Calculated properties

We ran HSEsol on the (112̄0) surface of hexagonal CsY₂TlSe₄ [No. 187] (8.3 Å film) and found that its VBM depth below vacuum is 4.93 eV.

We ran DFT (r2SCAN) on the (100) surface of orthorhombic antiperovskite Ba₃GeO (7.5 Å film) and found that its VBM depth below vacuum is 1.78 eV.

When a nanosheet of tetragonal SrBiSe₂F [No. 129] (2 layers) is calculated with rVV10, the VBM depth below vacuum is 5.47 eV.

When a nanosheet of monoclinic Sn₄GeSSe₉ [No. 8] (1 layer) is calculated with optPBE-vdW (remark: doubtful), the VBM depth below vacuum is 6.07 eV.

We ran PBEsol+SOC on the (001) surface of UPO4Cl [Cmcm] (3.5 Å film) and found that its VBM depth below vacuum is 4.88 eV.

We ran DFT (PBEsol) on neutral tellurium on the tin site (TeSn) in a sheet of Sn₂TeSe₆ (27-atom cell) and found that its VBM depth below vacuum is 5.58 eV.

When the (101̄0) surface of trigonal CdGa₂HfO₆ [No. 164] (11.9 Å film) is calculated with DFT (PBEsol), the VBM depth below vacuum is 5.66 eV.

When the (101̄0) surface of hexagonal RbNiBr₃ [No. 194] (6.3 Å film) is calculated with HISS (remark: not the ground state), the VBM depth below vacuum is 6.67 eV.

We ran r2SCAN+D4 on the (112̄0) surface of hexagonal NaLiO₂ [No. 194] (6.6 Å film) and found that its VBM depth below vacuum is 3.86 eV.

We ran hybrid DFT (HSE06) on the (100) surface of monoclinic AlB₂P₂As [No. 5] (10.3 Å film) and found that its VBM depth below vacuum is 5.28 eV.

We ran rev-vdW-DF2 on a nanosheet of monoclinic HfPtS₄ [No. 12] (2 layers) and found that its VBM depth below vacuum is 6.22 eV.

We ran SG4 on the (100) surface of Mg5S4Se [I4/mmm] (7.4 Å film) and found that its VBM depth below vacuum is 4.54 eV.

We ran r2SCAN+D3(BJ) on a sheet of Sn2SSe3 [P2/m] (2 layers) and found that its VBM depth below vacuum is 6.34 eV.

When hydrogen incorporated on the fluorine sublattice (HF) in a sheet of UO₂F₂ (1 in 14) is calculated with hybrid DFT (HSE06), the VBM depth below vacuum is 9.93 eV.

When a (100) film of SrB2C2 (about 8 Å thick ({110} on the underlying tetragonal axes)) is calculated with hybrid DFT (HSE06), the VBM depth below vacuum is 4.49 eV.

We ran DFT (r2SCAN) on the (010) surface of InGa4PAs4 [Imm2] (8.1 Å film) and found that its VBM depth below vacuum is 5.15 eV.